* Cu2HgSnTeS3 [Cm]: r²SCAN+rVV10 shear modulus of elasticity 22 GPa, Young's modulus of elasticity 59 GPa